| Compound | Symmetry | Case | Method | Remark | Ionisation energy [eV] |
|---|---|---|---|---|---|
| tetragonal Al$_{2}$GaInN$_{4}$ | I-4, No. 82 | (100) slab, 11.3 Å slab | PBEsol | - | 4.92 |
| Ga2AlPAs2 | P3m1 | (11-20) surface, 4.0 Å film | PBE | - | 5.48 |
| hexagonal CdCaGeP$_{2}$ | P6$_{3}$mc, No. 186 | (11-20) slab, 7.9 Å slab | PBE0+D3(BJ)-ATM | doubtful: the step to a band edge, which was taken from another method's bands, may not hold here | 5.24 |
| HfO$_{2}$ | - | (001) slab, ≈8 Å thick, Hf → V substitution at the outermost Hf sites | PBE | - | 4.89 |
| wurtzite AlP | P6$_{3}$mc, No. 186 | (10-10) slab, 16.8 Å slab | HSE06 | - | 6.14 |
| δ-PbRbI$_{3}$ | - | (010) slab, 4.7 Å slab | PBEsol | - | 5.98 |
| trigonal Al$_{2}$GaP$_{2}$As | P3m1, No. 156 | (11-20) slab, 5.9 Å slab | PBEsol | - | 5.49 |
| orthorhombic Sb$_{2}$S$_{3}$ | Pnma, No. 62 | 2D form, 2-layer | LDA | - | 5.38 |
| MoSTe | - | 2D form | PBEsol | doubtful | 4.53 |
| monoclinic ZnMg$_{5}$O$_{6}$ | C2/m, No. 12 | (100) slab, 6.3 Å slab | PBEsol | - | 5.06 |
| TlInSe2 | I4/mcm | (101) surface, 7.6 Å film | r2SCAN+rVV10 | - | 5.02 |
| orthorhombic CaSrSi | Pnma, No. 62 | (010) slab, 7.3 Å slab | PBE | - | 2.14 |